Calculated properties

MnCo2Se6 [C2/m], sheet, 1 layer; r2SCAN+rVV10; density of states within about 0.2 eV of the Fermi level 0.381 states/eV per atom; spin polarisation near the Fermi level 11.84 %; largest spin moment on one atom 3.105 μB
LaAu4AgGa2 [R-3m], neutral native La interstitial, 32-atom host supercell; DFT (r2SCAN); largest shift of a host atom 1.338 Å
(100) MgMnGe surface [P4/nmm], film thickness 9.6 Å; optB86b-vdW; computed band gap 0.00 eV
HfPtSi2 [Pmn21]; DFT (PBEsol); density of states within about 0.2 eV of the Fermi level 0.281 states/eV per atom
(110) TaVW4 surface [P4/mmm], film thickness 6.7 Å; DFT (PBEsol); computed band gap 0.00 eV
Cu2AlGaO4 [P2/m]; SevenNet-l3i5 (machine-learned potential); volume 10.8 Å³/atom
Zn5STe4 [Cm], I atom occupying a Te lattice site (site 2 of 2), 1 in every 12 substituted; DFT (r2SCAN); substitution energy 1.42 eV
WSnS3Se [Pmm2], Ga atom occupying a Sn lattice site (next to 6 S), with 25% gallium; DFT-LDA; density of states within about 0.4 eV of the Fermi level 0.384 states/eV per atom